Calculated properties

Crystal & Space group & Case & Functional & Volume [Å³ per atom] \\
\hline
Lu$_3$Zr & Pm$\bar{3}$m & - & HSE06 & 28.1 \\
Sn9C & R3m & - & r²SCAN+rVV10+SOC & 31.0 \\
Mg$_2$CuAu$_4$ & I4/mmm & - & PBEsol & 17.4 \\
InNiF$_6$ & R$\bar{3}$ & +1.5% uniaxial strain along [0001] & r2SCAN & 12.8 \\
ordered Mo$_{0.75}$W$_{0.25}$S$_3$ & P4 & - & rVV10 & 24.6 \\
Na2CdSiSe4 & I-42m & - & PBEsol & 23.2 \\
Nb$_4$Li$_3$ & P6/mmm & - & MS-PBEl & 16.3 \\
ordered YSb$_{0.2}$P$_{0.8}$ & Immm & - & SevenNet-0 (machine-learned potential) & 24.3 \\
SrGeF6 & Fm-3m & -1.2% biaxial strain in the (111) plane & HSE06 & 18.6 \\
ordered Y$_2$Hf$_{0.5}$Zr$_{0.5}$Zn$_3$ & C2/m & - & BEEF-vdW & 21.4 \\
HfReB$_2$ & Amm2 & - & PET-OMAD-S (machine-learned potential) & 11.0 \\
ZrSHBr & Cm & - & r²SCAN+D3(BJ) & 18.0 \\